Simulation summary

chlorine-passivated Si0.5Ge0.5(100)-2×1 surface (one Cl on each dimer atom), C atom (bonded to H, N and C; one of 2 alike) of intact adsorbed pyridine, coverage 0.82 per nm² by r2SCAN ΔSCF on r2SCAN+rVV10 geometries (remark: not checked against measurements; one random arrangement of the alloy; a bond of the surface opens; less sure, as electrons probably drifted into a level that the hole pulls down) → C 1s CLS vs. C bound to H, N and another C in gas-phase C5H5N 0.48 eV, final-state (screening) part of the C 1s shift (relative to C bonded to H, N and C in gaseous pyridine) -2.23 eV
bare RuO2(110), etch step *OH + *OH → *O + H2O(g) (H2O forming from OH and a neighbouring OH; once the site has reacted with 2 HCl), 1.18 nm² cell by rev-vdW-DF2//r2SCAN+rVV10 (remark: not checked against measurements; a better way to the gas may need less; its electronic state is in doubt; r2SCAN+rVV10's magnetism here may be an artefact) → desorption energy of the product molecule 1.89 eV
first transition state in the aqueous cleavage of the Si-H bond of SiH2(OH)-H by water, 3 further explicit waters, in pure water, associative path; at this point: Si-O forms and 2 H transfers by ωB97M-V/SMD//B3LYP-D4 → Si-H Wiberg bond order (bond to the leaving group) 0.90, partial charge on the central Si from IAO population analysis 1.01 e, intrinsic atomic orbital (IAO) charge of the departing hydrogen -0.21 e, WBI(Si–O, forming) 0.46
amorphous In-Zn oxide (In:Zn = 5:1), O atom (bonded to 3 In and 1 Zn; 2.59 Å from the defect) at an O vacancy (charge 0; the missing O was bonded to 2 In and 1 Zn; nearest metals Zn at 1.7 Å, In at 2.1 Å, In at 2.5 Å, Zn at 2.7 Å and In at 3.0 Å) by r2SCAN (remark: such values missed their lab check; a learned potential made the glass; it may ionize in a larger cell) → C_Q(¹⁷O) -1.42 MHz, asymmetry parameter η of the electric field gradient tensor 0.26
elementary step MoI4* → MoI3* + I* on CH3-covered Mo(110) with 7.1 preadsorbed CH3 per nm², 1.12 nm² cell by harmonic transition-state theory on optB88-vdW//rev-vdW-DF2 (remark: the same calculation in rev-vdW-DF2 missed its lab check on clean surfaces' barriers; the layer rearranges into a higher form than its reference, and a lower one may exist; may be too fast, as any rise to the separated fragments isn't counted) → log10(sr) at 300 °C, with sr the reactive sticking coefficient without blocking by the layer -4.2
ZrO2 (Pca21), polar orthorhombic structure, axes b < c < a, in shear on (110) along [001], other stresses relaxed by r2SCAN → shear modulus G at small strain 85 GPa
HfZrO4 (Pc), Sc on Hf's site, polar orthorhombic phase, Hf and Zr in alternate (001) planes, charge +1, spin 1, about C1 symmetry, nucleus: O with 2 Hf at 2.02 to 2.23 Å and 1 Zr at 2.17 Å, 2.56 Å from the atom with the most spin by HSE06 (remark: a lower, rearranged state exists) → isotropic hyperfine interaction with the oxygen-17 nucleus -7.78 MHz, anisotropic ¹⁷O hyperfine coupling constant b (A∥ = a + 2b) -7.95 MHz, e²qQ/h for ¹⁷O 1.97 MHz, ηQ 0.87, spin density integrated over the atom's Voronoi cell 0.091 electrons, s-projected spin magnetization within the atom's PAW sphere 0.003 electrons
single Co dopant replacing a host atom 1.8 Å under the Cu(100) surface by RPBE on rescaled rev-vdW-DF2 geometries (remark: the same calculation in rev-vdW-DF2 missed its lab check on pure metals; its moment differs between functionals, so its structure may too; a lower magnetic state may have been missed) → substitutional incorporation energy of Co from its ferromagnetic elemental solid, with the displaced Cu placed in solid Cu 0.62 eV
4H-SiC, Ta-for-C substitution, 4H polytype, quasi-cubic (k) C site, charge +2, 1 unpaired electron, Ta relaxed off the site, no free-carrier scattering, averaged over directions by HSE06 (partly with r2SCAN force constants) + T-matrix and Boltzmann transport (remark: the same calculation in r2SCAN missed its lab check on dopants that give free carriers; the defect's scattering is probably a little low; leaves out scattering by the defect's spin or reorientation; from a small supercell, whose images affect the defect strongly) → critical defect density nc for a 10% loss of lattice thermal conductivity (LTC) at 300 K 7.8e+17 cm^-3, critical defect density nc for a 50% loss of lattice thermal conductivity (LTC) at 300 K 1.4e+19 cm^-3
a-HfO2/1L-WSe2 heterostructure, O atom (bonded to 3 Hf at 1.97 to 2.20 Å; 5.0 Å from the defect's centre; 3.3 Å into the amorphous HfO2 from the interface) at a Se vacancy with added 2 F (charge -2; 1.2 Å into the monolayer WSe2 from the interface) in a stack by HSE06 ΔSCF on HSE06+D3(BJ) geometries (remark: atoms' shifts narrowly missed their lab check; one small model of the interface) → EB(O 1s, with defect) − EB(O 1s, same atom without defect) -0.77 eV
Cl on the Al site at the Σ3 (112)[1-10] symmetric tilt GB in L1_2 Al3Sc, 1.22 solute atoms per nm² by PBEsol + Landauer transport (remark: the same calculation in r2SCAN missed its lab check on pure metals' clean boundaries; may not be converged) → additional specific resistance due to the solute 0.14 fΩ m², specific resistance (resistance × area) 1.88 fΩ m², R̄ 51.5 %, Landauer G/A 0.2738 ×10¹⁵ S/m²
cubic In2O3, Zn–Hf defect pair (Zn_In–Hf_In), charge +1, spin 1/2, on the In site with 6 O at a mean 2.19 Å and the In site with 6 O at a mean 2.19 Å, about C1 symmetry, nucleus: In with 6 O at 2.16 to 2.24 Å, 2.24 Å from the atom with the most spin by DD-PBE0 on HSE06 geometries (remark: a lower, rearranged state exists; the isotropic part lacks core polarization) → isotropic hyperfine coupling constant a_iso for ¹¹⁵In -71.3 MHz, ¹¹⁵In dipolar hyperfine coupling T (A∥ = A_iso + 2T) -0.84 MHz
CF3C(O)CC(CF)O* → CF3C(O)CCO* + CF* on Rh(100) by harmonic transition-state theory on r2SCAN+rVV10//rev-vdW-DF2 (remark: the same calculation in rev-vdW-DF2 missed its lab check on barriers) → log10(kf/s⁻¹) at 200 °C 4.5, log10(kf/s⁻¹) at 300 °C 6.2, log10(kf/s⁻¹) at 400 °C 7.3, log10(k_rev/s⁻¹) at 300 °C, per site at unit coverages -0.2
amorphous In-Ga oxide (In:Ga = 2:1), In atom (bonded to 5 O; to 6 O without the defect; 3.97 Å from the defect) at an O vacancy holding one H (charge -1; as H on metal; the missing O was bonded to 2 In and 2 Ga; nearest metals In at 1.6 Å, In at 2.0 Å, Ga at 2.2 Å, Ga at 3.0 Å and Ga at 3.3 Å) by r2SCAN (remark: not checked against measurements; a learned potential made the glass; it may ionize in a larger cell; metals trap two of the electrons, and in HSE06 such forms are almost never as stable as charge +1; includes a lasting rearrangement of the glass; without the cell's charged background, about 0.2 eV higher per unit of positive charge; with the core hole its sign may differ) → initial-state ΔBE(In 1s) vs. the In mean in the defect-free film 0.01 eV, initial-state chemical shift of the In 1s XPS binding energy from the same atom's defect-free value 0.01 eV
MoP (P-6m2), Ga-for-Mo substitution by PBEsol on r2SCAN geometries (remark: not checked against measurements) → solution energy of Ga relative to bulk Ga and bulk Mo 3.53 eV
clean diamond C(100)(2×1), symmetric-dimer reconstruction, C atom (in CH3; bonded to 3 H, and to C of the surface) of reacted AlMe2Cl (split into CH2AlCl (on C), CH3 (on C) and H (on C)), coverage 0.99 per nm² by HSE06 ΔSCF on r2SCAN+rVV10 geometries (remark: not checked against measurements; other products may be lower) → chemical shift of the carbon 1s binding energy relative to carbon bound to 3 H and Al in vapour-phase dimethylaluminium chloride 0.46 eV
WC (P-6m2), S interstitial migration, at rest S takes a site of C and pushes that atom out by PBEsol on rescaled r2SCAN geometries (remark: not checked against measurements; the small cell strains the saddle, raising its energy; a lower path may have been missed) → activation energy for migration in the (001) plane neglecting zero-point energy 3.93 eV, Em in the (001) plane (incl. r2SCAN ZPE) 3.90 eV
amorphous Hf2Si2O5N2, one H2 molecule, at one cell's bottleneck, in a ring of 1 Hf, 5 Si, 4 N and 2 O atoms, centred 1.98 Å from the nearest atom of the undisturbed glass, closest contact H to O 2.15 Å by r2SCAN+rVV10 (remark: a learned potential made the glass) → site-to-site jump distance across the barrier 3.7 angstrom, largest net host-atom displacement for the hop across the barrier 0.2 angstrom, energy barrier for that single jump from its higher-energy side at coarser settings 0.55 eV, single-jump Ea from the more stable side (coarser settings) 0.82 eV
clean In0.5Ga0.5As(110), Cl atom (bonded to Hf, and to In of the surface) of intact adsorbed HfCl4, coverage 0.69 per nm² by r2SCAN on r2SCAN+rVV10 geometries (remark: the alloy is an ordered stand-in) → net Bader charge of the chlorine atom in the ground state -0.64 e, net Bader charge of the core-ionized chlorine atom, core-hole charge included 0.03 e, screening electrons gained by the adsorbate with the core hole (Bader count, which overstates charge transfer) 0.27
one Sr atom on free-standing monolayer 1T-HfSe2 with one Se vacancy in the upper face, at the transition state for passing through by r2SCAN+rVV10 (remark: the spin state depends on the k-mesh) → local magnetic moment on the Sr atom from Hirshfeld partitioning 0.00 μ_B, N↑ − N↓ 0.0 μ_B
Hf-doped cubic SrTiO3 (Pm-3m) with 6.25% of the Ti sites substituted (1.0×10²¹ cm⁻³), periodic array of neutral dopants, at the undoped r2SCAN lattice by r2SCAN (remark: not checked against measurements; forms that distort the whole host were lower) → mean normal strain (εxx + εyy + εzz)/3 on freeing the cell 0.320 %, relative change in lattice parameter per unit dopant concentration 3.05 Å^3, computed lattice-strain contribution to the doping-induced band gap change -0.022 eV
one Br atom on free-standing graphene with a Stone-Wales defect by RPBE-D3(0) on r2SCAN+rVV10 geometries (remark: r2SCAN+rVV10 missed the one such barrier measured; bonds of the sheet break open; the atom probably desorbs more easily than it passes; partly strain, at r2SCAN+rVV10's lattice constant) → barrier to cross the sheet from the site where it first adsorbs 7.56 eV
amorphous In-Ga-Zn oxide (In:Ga:Zn = 1:3:6), O atom (bonded to 2 Ga and 2 Zn; 3.34 Å from the defect) at an O vacancy with one H 2.9 Å away (charge -1; as H on metal; the missing O was bonded to 1 Ga and 2 Zn; the metals nearest to the vacant site are Ga at 1.5 Å, Zn at 1.7 Å, Zn at 1.8 Å, Zn at 2.7 Å and Ga at 3.3 Å) by LAK on r2SCAN geometries (remark: such values missed their lab check; a learned potential made the glass; metals trap two of the electrons, and in HSE06 such forms are almost never as stable as charge +1) → C_Q(¹⁷O) -3.02 MHz
gas-phase ion-pair formation e⁻ + WCl5(NMe3) → WCl4(NMe3)⁺ + Cl⁻ + e⁻ by r2SCAN-D4//ωB97X-D3(BJ) (remark: not checked against measurements) → thermodynamic energy threshold E_thr at 0 K 6.36 eV